Computed values

| Formula | Space group | Case | Theory | Spin population summed over all C atoms [electrons] | Spin population summed over all H atoms [electrons] | Spin population summed over all Si atoms [electrons] |
|---|---|---|---|---|---|---|
| 3C-SiC | F-43m, cubic | vacancy–H complex (Vac_Si–H_i), 3C polytype, charge -1, spin 1, about C3v symmetry | HSE | 1.89 | 0.04 | 0.08 |